When the gas-phase formation of WH3Br2 and HBr from WH2Br3 and H2 by protonolysis is calculated with ωB97X-D3(BJ), the W-Br distance (reacting bond in the first reactant) is 2.41 Å, the W-Br Mayer bond order (reacting bond in the first reactant) is 1.13, the Hirshfeld charge on the W in the first reactant is 0.35 e, the H-H distance (reacting bond in the second reactant) is 0.76 Å and the H-H Mayer bond order (reacting bond in the second reactant) is 1.00.
When the transition state for the gas-phase protolysis reaction WBr5 + CH3CH2OH → W(CH3CH2O)Br4 + HBr (reaction path with spin multiplicity 2) is calculated with ωB97X-D3(BJ), the W-Br distance (breaking bond) is 2.76 Å, the W-Br Mayer bond order (breaking bond) is 0.50, the H-O distance (breaking bond) is 1.39 Å, the H-O Mayer bond order (breaking bond) is 0.23, the W-O distance (forming bond) is 1.94 Å and the W-O Mayer bond order (forming bond) is 0.88.